DFT results

## Pca2_1 ZrO2 (101) slab in vacuum (8 cation layers), clean slab at +3% equibiaxial strain, polar axis along [001]
LDA on r2SCAN+rVV10 geometries results
remark: not checked against measurements
energy of the equally strained crystal that it was cut from relative to the bulk monoclinic (P21/c) phase without strain: 140.1 meV per cation